Calculated properties

crystal  system  method  remark  result
hydroxylated bixbyite In2O3(111), with 3.4 bridging OH per nm²  reaction O-H* + Ta(NMe2)5 → O-Ta(NMe2)4* + HNMe2 (first ligand exchange), 1.78 nm² cell  RPBE//r2SCAN+rVV10  not checked against measurements; charge probably enters the slab's conduction band, so it's sensitive to the k-mesh and method  pre-desorption reaction energy, from separated reactants to adsorbed products 0.34 eV; product desorption energy -0.36 eV
hydroxylated hexagonal La2O3(0001), with 10.0 OH per nm²  reaction O-H* + O-Ta(NMe2)4* → (O)2Ta(NMe2)3* + HNMe2 (later ligand exchange; following O-H* + Ta(NMe2)5 → O-Ta(NMe2)4* + HNMe2; the grafted Ta is bonded to one O of the surface), 1.20 nm² cell  RPBE//r2SCAN+rVV10  not checked against measurements  ΔE$_{rxn}$ (separated products) -0.20 eV; ΔE$_{r}$ at the best site identified, products at infinite separation -1.03 eV; reaction energy to the adsorbed products, before desorption 0.13 eV; product desorption energy -0.34 eV
H-H bond scission in adsorbed H$_{2}$ to give 2 H* on Rh(111) precovered by 11.9 F nm⁻²  in-plane cell area 1.01 nm²  r2SCAN+rVV10//rev-vdW-DF2  not checked against measurements; the slab's lower magnetic state isn't used  surface reaction energy ΔE, each adsorbate in its own cell 0.56 eV
C$_{2}$H$_{6}$(a) → C$_{2}$H$_{5}$(a) + H(a) on the Ir(100) facet  -  r2SCAN+rVV10//rev-vdW-DF2  not checked against measurements  surface reaction energy ΔE, each adsorbate in its own cell -0.59 eV